First-principles data

Crystal; System; Theory; Remark; Result
Si substituting for Co at the coincidence interface of Si-terminated CoSi2(111) with Ti(0001); substituting for Co 1.6 Å from the interface plane, one antisite atom per 0.86 nm², matched at 7:12 surface cells, rotated by 10.9°, Ti strained by -2.2% and -2.2%; r2SCAN; "not checked against measurements; an idealized interface, with no sites tried inside the Ti; the partner has distorted; the host has moments that may be an artifact; the interface was relaxed in a higher electronic state"; segregation energy from a substitutional site in bulk CoSi2 (negative if bound) -0.12 eV
gaseous Ni(dmamp); name: (1-dimethylamino-2-methyl-2-propoxo)nickel; ωB97M-V//ωB97X-D3(BJ); "not checked against measurements; a ground state's spin is unsure"; "adiabatic electron affinity 0.25 eV; anion vertical detachment energy 0.40 eV"